First-principles data

Hf6CoCu [I4/mmm] by DFT-r2SCAN → logarithmic volume derivative of the magnetic moment 1.48, inverse volume compressibility 119 GPa
K3Pr2AcO6 [C2/m] by DFT-r2SCAN → hole effective mass at 5° from the a axis 2.3 mₑ, effective hole mass parallel to b 3.0 mₑ, hole eff. mass (5° from ab-plane normal) 18 mₑ